First-principles data

The reaction O-H* + O-SnI3* → (O)2SnI2* + HI (later ligand exchange; following O-H* + SnI4 → O-SnI3* + HI; the grafted Sn is bonded to one O of the surface) on OH-functionalized amorphous SiO2 (4.1 groups/nm²) (1.45 nm² cell) was studied in HSE06-D3(BJ)//r2SCAN+rVV10 (remark: one patch of a glass that a learned potential made), where its calculated gap of the thin slab with its surface states (before the step) equals 3.74 eV, its highest occupied level of the slab (before the step, relative to vacuum) equals -7.79 eV, its lowest unoccupied level of the slab (before the step, relative to vacuum) equals -4.05 eV, its calculated gap of the thin slab with its surface states (after the step, with any gaseous product gone) equals 4.12 eV, its highest occupied level of the slab (after the step, with any gaseous product gone, relative to vacuum) equals -7.92 eV and its lowest unoccupied level of the slab (after the step, with any gaseous product gone, relative to vacuum) equals -3.80 eV.